First-principles data

- K2InGaS4 (I-4): DFT-r2SCAN orientationally averaged effective hole mass (harmonic average) 0.820 m_e
- monoclinic Li3Fr2I5 (#12): DFT-PBEsol orientationally averaged effective hole mass (harmonic average) 0.831 m_e
- trigonal CuSrLiF6 (#149): r2SCAN+D4 (remark: doubtful) orientationally averaged effective hole mass (harmonic average) 5.174 m_e
- Ba4SSe3 (R-3m): rev-vdW-DF2 orientationally averaged effective hole mass (harmonic average) 0.503 m_e